crystal & symmetry & system & functional & result \\
\hline
Ta4Ni2C & Fd-3m & (331) surface, no spin & r2SCAN & surface energy σ 3.17 J/m2 \\
RbAg3Ge2 & Pmmn & - & r2SCAN & E_f 0.08 eV atom⁻¹ \\
MgCdZn2S4 & I-42m & - & HSE06 & calculated direct gap E_g^dir 3.26 eV; calculated band gap including spin-orbit coupling 3.23 eV \\
SrY₂O₄ & Pnma, No. 62 & magnesium-for-yttrium substitution & r2SCAN, against HSE06's band edges & acceptor level position above E_v 1.09 eV; ionization energy of the deepest defect level, measured from the nearer band edge 1.09 eV \\